Calculated properties

When Rh in an interstitial position (Rh_i) in zinc-blende GaAs (overall spin moment 2 μB when the defect charge is +1, 1 μB when it is 0) is calculated with DD-r2SCAN + one-dimensional multiphonon theory with HSE06 coupling (remark: from an extrapolated curve; other routes probably dominate; such values missed their lab check badly, and real capture can be far faster), the σp(T = 300 K) for direct multiphonon capture of a hole at a defect of charge 0 is 1.2e-19 cm².
When the reaction Hf* + 4 F* + 4 HNMe2(g) → Hf vacancy + Hf(NMe2)4(g) + 4 HF(g) at a top Hf atom (originally bonded to 6 F; already out on the surface, 6.3 Å from its lattice site) on F-terminated m-HfO2(-111) (18.3 F nm⁻²) (surface: rebuilt, cell area: 1.31 nm²) is calculated with HSE06-D3(BJ)//r2SCAN+rVV10 (remark: r2SCAN+rVV10 missed its lab check on which materials etch; the surface has many rebuilt forms, and lower ones may exist; the surface is metastable, as it has a lower form), the overall energy of reaction per atom etched is 6.97 eV.
We ran r2SCAN meta-GGA on a pair made of Hf incorporated on the Al sublattice and H in an interstitial position (Hf_Al–H_i) in wurtzite AlN (charge -1, C1 symmetry, atom: the defect's H, with 2 Al and 1 Hf as neighbours) and found that its largest principal self-force constant with all other atoms frozen is 12.5 eV/Å², its middle eigenvalue of the on-site force-constant matrix with all other atoms held fixed is 8.13 eV/Å², its on-site force constant along the softest direction (all other atoms fixed) is 5.86 eV/Å² and its harmonic ZPE(H) − ZPE(D) is 82 meV.
When a single W adatom on a coherently strained Pt bilayer on a substrate of Ir(111) is calculated with DFT (PBEsol) (remark: not checked against measurements; the added element's arrangement is assumed), the Ed (hopping, easiest direction) is 0.200 eV and the surface exchange barrier is 1.038 eV.
We ran transition-state theory with Eckart tunneling on PBE0-D3(BJ)//ωB97X-D3(BJ) on the gas-phase abstraction Mo((CH3)3CN)2(N(CH3)2)2 + H → Mo((CH3)3CN)2(CH3NCH2)(N(CH3)2) + H2 (remark: not checked against measurements) and found that its log10(k∞/cm³ molecule⁻¹ s⁻¹) at 100 °C is -11.1, its log10(k∞/cm³ molecule⁻¹ s⁻¹) at 200 °C is -11.0, its log10(k∞/cm³ molecule⁻¹ s⁻¹) at 300 °C is -10.9 and its log10(k∞/cm³ molecule⁻¹ s⁻¹) at 400 °C is -10.9.
When a pair made of F incorporated on the O sublattice and Ti incorporated on the Hf sublattice (F_O–Ti_Hf) in hafnium oxide (HfO2) (space group Pca21, orthorhombic) (charge -1, spin 1, on the O site with 3 Hf at a mean 2.10 Å, about C1 symmetry, nucleus: Hf with 7 O at 2.06 to 2.29 Å, 3.48 Å from the atom with the most spin) is calculated with HSE06 hybrid DFT (remark: hardly checked against measurements for such a metal; the electron may be partly the host's own; the isotropic part lacks core polarization), the ¹⁷⁷Hf HFC principal value Aii (lowest in magnitude) is 2.51 MHz, the ¹⁷⁷Hf A-tensor eigenvalue of intermediate magnitude is 2.70 MHz and the hafnium-177 hyperfine interaction tensor eigenvalue farthest from zero is 2.98 MHz.
We ran one-shot HSE06 on r2SCAN+rVV10 orbitals and geometries on an M-phase (P21/c) Hf0.5Zr0.5O2 (001) film with 6 layers of metal ions and vacuum on both sides (Hf and Zr in alternate planes, 2×1 cell, bare, doped with 1 Ti for Hf per 53 Å² cell, dopants in the outermost cation layer at the face with the lower vacuum level before doping) (remark: not checked against measurements; includes a lasting rearrangement of the host; the k-mesh can miss a band edge) and found that its IE on the side of the slab with the higher vacuum level before doping is 8.34 eV, its ionisation energy at the face with the lower vacuum level before doping is 8.22 eV, its electron affinity on the side that had the higher vacuum level in the undoped film is 3.33 eV, its electron affinity at the face with the lower vacuum level before doping is 3.21 eV and its computed bandgap energy (counting any surface states) is 5.01 eV.
We ran G0W0@ωB97X-D3(BJ)//ωB97X-D3(BJ) on gaseous LaCl2(NHtBu) (name: (tert-butylamido)dichlorolanthanum) (remark: not checked against measurements) and found that its IE of occupied level 1, numbered from the top with degenerate levels merged is 8.8 eV, its IE of occupied level 2, numbered from the top with degenerate levels merged is 10.5 eV, its IE of occupied level 3, numbered from the top with degenerate levels merged is 10.8 eV, its IE of occupied level 4, numbered from the top with degenerate levels merged is 11.1 eV, its IE of occupied level 5, numbered from the top with degenerate levels merged is 11.2 eV and its IE of occupied level 6, numbered from the top with degenerate levels merged is 11.3 eV.
When polar orthorhombic (Pca21) HfO2 with Nd on 6.25% of the cation sites and compensating vacancies on 1.56% of the O sites ((001)-oriented film at -2% epitaxial strain, biaxial, one Hf30Nd2O63 special quasirandom structure, uniform switching through the t-phase) is calculated with DFT-LDA (remark: not checked against measurements; the tetragonal structure is distorted), the energy barrier to polarisation reversal, ΔEb is 63.7 meV per formula unit, the energy of the switched state relative to the initial state, with the dopant sites unchanged is 37.1 meV per formula unit and the c-axis spontaneous polarization, half the polarization change on switching is 55.2 μC/cm2.
We ran HSE06 hybrid DFT on C incorporated on the O sublattice (C_O) in hexagonal La2O3 (net magnetization 0 μB (q = +6), 1 μB (q = +5), metastable geometry for q = +5) (remark: it has rearranged away from the named sites; one charge is never the lowest (negative U); an unsure charge correction; such values missed their lab check) and found that its Franck–Condon relaxation energy in charge state +6 after a vertical transition from charge state +5 is 1.14 eV and its Franck–Condon relaxation energy in charge state +5 after a vertical transition from charge state +6 is 1.16 eV.
We ran rev-vdW-DF2 on an adlayer of CH3CH(CH2)CH3 on the Al-terminated (100) surface of NiAl (1.0 nm² surface supercell) (remark: a forced packing, past saturation) and found that its work function at a coverage of 6.0 per nm² is 3.65 eV, its Bader net charge per adsorbed species (mean) at 6.0/nm² is -0.74 e, its work function at a coverage of 7.0 per nm² is 3.58 eV, its Bader net charge per adsorbed species (mean) at 7.0/nm² is -0.74 e, its work function at a coverage of 8.0 per nm² is 3.68 eV and its Bader net charge per adsorbed species (mean) at 8.0/nm² is -0.73 e.
When vacancy-assisted Nb migration in RuAl intermetallic (space group Pm-3m, cubic) (initial configuration Nb on Ru site plus V(Ru), ground-state pair has Nb shifted to the Al site) is calculated with RPBE on r2SCAN geometries (remark: not checked against measurements; an upper bound; activation energies built on it missed their lab check), the 3D migration barrier is 2.58 eV and the E_saddle,max (solute hops) − E_min (solute–vacancy pair) is 1.76 eV.
We ran HSE06 on r2SCAN geometries on a Ga atom (bonded to 4 O at 1.83 to 1.91 Å) in a-In–Ga–Zn–O with cation ratio In:Ga:Zn = 3:1:1 (undefected host, quenched structure no. 5) (remark: such values missed their lab check; a learned potential made the glass) and found that its quadrupole interaction constant C_Q of the ⁷¹Ga nucleus is -18.1 MHz.
We ran rev-vdW-DF2 on an ordered monolayer of the alcohol C18H38O (R-OH → RO* + H*, R = octadecyl, H* on a surface anion) on uncoated rutile-phase TiO2(110) (2.61 molecules/nm², 1 per cell) (remark: this kind of calculation missed its lab check; sensitive to the slab's thickness; such changes were mostly too negative) and found that its work function change upon coating (vacuum level shift, no band bending) is -1.30 eV.
When the product complex of the gas-phase protolysis MgCp2 + HCOOH → Mg(HCOO)Cp + CpH (spin-zero state) is calculated with ωB97X-D3(BJ), the hydrogen–carbon distance for the bond that the reaction forms is 1.10 angstrom and the Mayer bond order (MBO) of the H–C bond created during the reaction is 0.90.
We ran HSE06 ΔSCF on a Si atom (bonded to 2 O at 1.65 to 1.66 Å and 2 N at 1.70 to 1.71 Å; 1.6 Å from the defect's centre; 1.3 Å into the amorphous Si3N4 from the interface) at an O vacancy (charge +2; 0.2 Å into the amorphous SiO2 from the interface) in a stack of SiO2-on-Si3N4 structure (remark: atoms' shifts narrowly missed their lab check; one small model of the interface; the defect has rebonded away from its first site; the frozen core made Si's shifts 12% too large in test molecules; not converged with the cell's size) and found that its Si 2p core-level shift relative to the same atom in the defect-free structure is 1.82 eV.